We ran RPBE on rescaled r²SCAN geometries on the Ag-H pair (Ag on Cu's site and interstitial H) in Cu (Fm-3m) (cell with 108 lattice sites, defect–defect distance 2.05 Å, 4 bridging host atoms, H 5-fold coordinated to Cu) (remark: not checked against measurements) and found that its binding energy (positive for attraction) is -0.087 eV.